With r2SCAN+rVV10, we obtain for OH on C(111):H (diamond, one H per topmost C) (coverage 1.14 per nm², reacted: OH2 (with H from the surface, unbound)) a net Bader charge of the original adsorbate species of -0.61 e, a vacuum level shift upon adsorption of 0.46 eV and a size of the Hirshfeld-partitioned spin moment on the adsorbed species of 0.05 μB.